Simulation summary

[DFT (r2SCAN)] wurtzite InN (P63mc), Mn on In's site: shortest Mn–N bond length, q = +2 = 1.82 Å, off-center distance of the Mn dopant, charge state +2 = 0.01 Å